Simulation summary

| crystal | symmetry | theory | result |
|---|---|---|---|
| 1T-vanadium diselenide | - | r2SCAN+rVV10 | energy barrier for interlayer sliding 2.46 meV/Å^2; energy barrier for interlayer sliding at the more resistant gap if two exist 2.46 meV/Å^2 |
| rhombohedral Sb2Se3 | R-3m | optB86b-vdW | energy barrier for interlayer sliding 3.60 meV/Å^2 |
| As1 S2 Sb2 | C2/m | r2SCAN+rVV10 | energy barrier for interlayer sliding 6.73 meV/Å^2; energy barrier for interlayer sliding at the more resistant gap if two exist 6.73 meV/Å^2 |
| Cl6 Na1 U1 | R3 | r2SCAN+rVV10 | energy barrier for interlayer sliding 1.27 meV/Å^2; energy barrier for interlayer sliding at the more resistant gap if two exist 1.27 meV/Å^2 |